According to r2SCAN+rVV10, CuSn2 [Fm-3m, #225] has an elastic shear modulus of 13 GPa and an elastic modulus (E) of 37 GPa.
According to r²SCAN, Mg7Tl5 [Cmmm, #65] has an elastic shear modulus of 7 GPa and an elastic modulus (E) of 20 GPa.